First-principles data

Calculations on tetragonal NiAlGe2 (I4/mmm, no. 139) with r²SCAN yield a magnetic moment of 0.0 μB/atom.
With r2SCAN+U, we obtain for monoclinic BaNiInO4 (P21/c, no. 14) an average volume per atom of 13 Å³ per atom.